{"compound": "hydrogenated amorphous carbon (a-C:H, 36 at.% H, C96H54 cell)", "system": "one CO molecule", "method": "PBE0-D3(BJ) on r2SCAN+rVV10 geometries", "remark": "not checked against measurements; the glass is a bond-switching model; for the intact gas, which may also react with the glass", "incorporation energy at the lowest-energy site (relative to the isolated gas species, negative if bound, median of 5 supercells) [eV]": -0.31}
{"compound": "compacted amorphous SiO2", "system": "one H2 molecule", "method": "r2SCAN on r2SCAN+rVV10 geometries", "remark": "not checked against measurements; the glass is a bond-switching model", "incorporation energy at the lowest-energy site (relative to the isolated gas species, negative if bound, median of 5 supercells) [eV]": 0.01}
{"compound": "amorphous SiOCN network in which 11% of the atoms are hydrogen (simulation cell Si40O40N18C10H14)", "system": "one NO molecule", "method": "r2SCAN on r2SCAN+rVV10 geometries", "remark": "not checked against measurements; the glass is a bond-switching model; the search can miss sites where the gas takes an electron or reacts", "incorporation energy at the lowest-energy site (relative to the isolated gas species, negative if bound, median of 5 supercells) [eV]": -0.15}
{"compound": "amorphous Si3N4", "system": "one He atom", "method": "r2SCAN+rVV10", "remark": "not checked against measurements; a learned potential made the glass", "incorporation energy at the lowest-energy site (relative to the isolated gas species, negative if bound, median of 5 supercells) [eV]": 0.11, "dissolution energy at the most favorable site including zero-point energy (referenced to the free gas, negative for binding, median across 5 cells) [eV]": 0.15}
{"compound": "BPSG dielectric containing three boron and two phosphorus atoms per 14 silicon atoms (represented by Si28B6P4O75)", "system": "one Ne atom", "method": "rev-vdW-DF2 on r2SCAN+rVV10 geometries", "remark": "not checked against measurements; the glass is a bond-switching model", "incorporation energy at the lowest-energy site (relative to the isolated gas species, negative if bound, median of 5 supercells) [eV]": -0.10}
{"compound": "Si52N56H16 model of Si-rich a-SiN:H with 13% hydrogen content", "system": "one H2O molecule", "method": "r2SCAN+rVV10", "remark": "not checked against measurements; the glass is a bond-switching model; for the intact gas, which may also react with the glass", "incorporation energy at the lowest-energy site (relative to the isolated gas species, negative if bound, median of 5 supercells) [eV]": -0.62, "dissolution energy at the most favorable site including zero-point energy (referenced to the free gas, negative for binding, median across 5 cells) [eV]": -0.50}
{"compound": "boron-doped amorphous silica (4 B per 15 Si, Si30B8O72 supercell)", "system": "one H2 molecule", "method": "r2SCAN+rVV10", "remark": "not checked against measurements; the glass is a bond-switching model", "incorporation energy at the lowest-energy site (relative to the isolated gas species, negative if bound, median of 5 supercells) [eV]": -0.13, "dissolution energy at the most favorable site including zero-point energy (referenced to the free gas, negative for binding, median across 5 cells) [eV]": -0.07}
{"compound": "bridged organosilica glass (SiCOH) with 25% CH2 and 75% O bridges (simulated as Si32C16O48H32)", "system": "one HF molecule", "method": "r2SCAN on r2SCAN+rVV10 geometries", "remark": "not checked against measurements; the glass is a bond-switching model", "incorporation energy at the lowest-energy site (relative to the isolated gas species, negative if bound, median of 5 supercells) [eV]": -0.47}
{"compound": "H-free amorphous silicon oxycarbide with 9 at.% C (Si42C10O64 model)", "system": "one Xe atom", "method": "PBE0-D3(BJ) on r2SCAN+rVV10 geometries", "remark": "not checked against measurements; the glass is a bond-switching model", "incorporation energy at the lowest-energy site (relative to the isolated gas species, negative if bound, median of 5 supercells) [eV]": -0.46}
{"compound": "Si30C10O55H30 model of organosilicate glass (SiCOH) with a methyl-to-silicon ratio of 1:3", "system": "one HCl molecule", "method": "r2SCAN+rVV10", "remark": "not checked against measurements; the glass is a bond-switching model", "incorporation energy at the lowest-energy site (relative to the isolated gas species, negative if bound, median of 5 supercells) [eV]": -0.45, "dissolution energy at the most favorable site including zero-point energy (referenced to the free gas, negative for binding, median across 5 cells) [eV]": -0.40}
{"compound": "hydrogenated amorphous silicon, with 10% H (modelled as H12Si108)", "system": "one NH3 molecule", "method": "r2SCAN+rVV10", "remark": "not checked against measurements; a learned potential made the glass; in some cells counted from a lower form of the glass", "incorporation energy at the lowest-energy site (relative to the isolated gas species, negative if bound, median of 5 supercells) [eV]": -1.16, "dissolution energy at the most favorable site including zero-point energy (referenced to the free gas, negative for binding, median across 5 cells) [eV]": -1.04}
{"compound": "amorphous SiN:H network in which H makes up 20% of the atoms (Si44N62H26 cell)", "system": "one He atom", "method": "r2SCAN on r2SCAN+rVV10 geometries", "remark": "not checked against measurements; the glass is a bond-switching model", "incorporation energy at the lowest-energy site (relative to the isolated gas species, negative if bound, median of 5 supercells) [eV]": 0.07}
{"compound": "porous organosilicate glass (SiCOH) with a CH3:Si ratio of 2:3 (Si27C18O45H54 model)", "system": "one triplet O2 molecule", "method": "r2SCAN on r2SCAN+rVV10 geometries", "remark": "not checked against measurements; the glass is a bond-switching model; the search can miss sites where the gas takes an electron or reacts", "incorporation energy at the lowest-energy site (relative to the isolated gas species, negative if bound, median of 5 supercells) [eV]": -0.07}
{"compound": "hydrogenated amorphous silicon carbonitride (SiCN:H) with 21% H (modelled as Si46N32C26H28)", "system": "one Ne atom", "method": "r2SCAN on r2SCAN+rVV10 geometries", "remark": "not checked against measurements; the glass is a bond-switching model; in some cells counted from a lower form of the glass", "incorporation energy at the lowest-energy site (relative to the isolated gas species, negative if bound, median of 5 supercells) [eV]": -0.05}
{"compound": "non-crystalline Si4O5N2", "system": "one triplet O2 molecule", "method": "PBE0-D3(BJ) on r2SCAN+rVV10 geometries", "remark": "not checked against measurements; a learned potential made the glass; the search can miss sites where the gas takes an electron or reacts", "incorporation energy at the lowest-energy site (relative to the isolated gas species, negative if bound, median of 5 supercells) [eV]": -0.09}
{"compound": "FSG (SiOF) with 7 at.% F (modeled as Si36F8O68)", "system": "one HF molecule", "method": "r2SCAN+rVV10", "remark": "not checked against measurements; the glass is a bond-switching model", "incorporation energy at the lowest-energy site (relative to the isolated gas species, negative if bound, median of 5 supercells) [eV]": -0.49, "dissolution energy at the most favorable site including zero-point energy (referenced to the free gas, negative for binding, median across 5 cells) [eV]": -0.41}
{"compound": "Si22C22O33H66 model of organosilicate glass (SiCOH) with a methyl-to-silicon ratio of 1", "system": "one Ar atom", "method": "rev-vdW-DF2 on r2SCAN+rVV10 geometries", "remark": "not checked against measurements; the glass is a bond-switching model", "incorporation energy at the lowest-energy site (relative to the isolated gas species, negative if bound, median of 5 supercells) [eV]": -0.16}